Simulation summary

PET-OMat-S (machine-learned potential) run on HfCo₄Ag (space group F4̄3m), Ni_{Co} defect, 1 of 16 replaced finished: substitution energy = -0.26 eV
DFT-r2SCAN run on pentaniobium trisilicide (Nb₅Si₃) (space group Fmmm), Ge_{Si} defect (9-fold site), 1 of 12 replaced finished: substitution energy = 0.62 eV
DFT-PBEsol run on MgHg₃Zn₂S₆ (space group Cm), As_{S} defect (next to 2 Hg and 2 Zn), 1 of 18 replaced (remark: doubtful) finished: substitution energy = 1.89 eV
vdW-DF-cx run on iodine chloride (ICl) (space group Cm), S_{Cl} defect (2-fold site), 1 of 16 replaced (remark: doubtful: it includes the strain energy of another functional's geometry) finished: substitution energy = 1.33 eV